crystal & space group & case & theory & remark & result \\
\hline
L12 Pd₃Fe & - & manganese dopant on an iron site (Mn_Fe), 25% Mn & WC & - & electronic DOS in a window of about ±0.4 eV centered on the Fermi energy 0.872 states/eV per atom; near-EF spin polarization -33.61 %; net spin magnetic moment per cell 17.51 μB; maximum local spin moment 3.925 μB \\
AuCu5 & - & (001) film, about 13 Å thick ({111} on the underlying cubic axes), with Ni for the outermost Cu & DFT-LDA & - & work function 5.43 eV \\
cubic ordered In₀.₇₅Ga₀.₂₅P & P4̄3m, No. 215 & - & PET-MAD-S 1.6+D3(BJ) (machine-learned potential) & - & bulk modulus B 70 GPa \\
orthorhombic PtCo₂Fe & Pmmm, No. 47 & (1 1 0)-oriented surface, 4.2 Å film & r²SCAN & - & electronic DOS in a window of about ±0.2 eV centered on the Fermi energy 0.795 states/eV per atom; near-EF spin polarization -65.84 %; maximum local spin moment 3.107 μB \\
orthorhombic Zn₃Ag₃Ge₂ & Pmm2, No. 25 & neutral silver-site vacancy (V_Ag) (site 1 of 2), 32-atom cell & GGA-PBE & doubtful & electronic DOS in a window of about ±0.4 eV centered on the Fermi energy 0.298 states/eV per atom \\
trigonal Ga₄Te₂SeS & P3m1, No. 156 & zinc dopant on a gallium site (Zn_Ga) (site 1 of 4), 1 in 16 & PBE+D3(BJ) & doubtful: the moment doesn't fit the electron count, so bands are partly filled on this k-mesh & net spin magnetic moment per cell 0.554 μB; maximum local spin moment 0.028 μB \\
rhombohedral Ti₂NP & R3̄m, No. 166 & (112̄0)-oriented surface, 9.5 Å film & DFT-LDA & - & computed E_gap 0.00 eV \\
tetragonal MnCaSi & P4/nmm, No. 129 & (1 0 0)-oriented surface, 9.8 Å film & DFT-LDA & - & total magnetic moment per atom 0.65 μB per atom \\
trigonal W₂TaTi & P3̄m1, No. 164 & hafnium dopant on a titanium site (Hf_Ti) (next to 6 Ta and 8 W), 11.1% Hf & GGA-PBEsol & - & electronic DOS in a window of about ±0.4 eV centered on the Fermi energy 0.979 states/eV per atom \\
rhombohedral PtKCsCl₃Br₃ & R3m, No. 160 & (112̄0)-oriented surface, 15.0 Å film & GGA-PBEsol & - & CBM depth below vacuum 5.02 eV \\
monoclinic Al₅Cu₂AgIr₂ & Cm, No. 8 & neutral copper-site vacancy (V_Cu) (10-fold site), 30-atom cell & GGA-PBE & - & electronic DOS in a window of about ±0.4 eV centered on the Fermi energy 0.376 states/eV per atom \\
rhombohedral ordered InSe₀.₅S₀.₅ & R3m, No. 160 & 2D form, 2 layers & PBE+D3(BJ) & - & ⟨dNN⟩ 2.598 Å; vertical distance between the top and bottom atoms 13.48 Å; avg. interlayer spacing 8.206 Å \\